DFT results

compound & system & functional & length of the Nb–Cl bond that is cleaved in the reaction [Å] & MBO(Nb–Cl) for the bond broken during the reaction & length of the H–O bond that is cleaved in the reaction [Å] & MBO(H–O) for the bond broken during the reaction & r_Nb–O (bond formed during the reaction) [Å] & Nb-O MBO (bond formed on reaction) \\
\hline
NbCl$_5$···CH$_3$CH$_2$OH precursor complex on the gas-phase protolysis pathway to Nb(CH$_3$CH$_2$O)Cl$_4$ + HCl & spin multiplicity 1 & ωB97X-D3(BJ) & 2.34 & 1.05 & 0.97 & 0.93 & 2.28 & 0.31 \\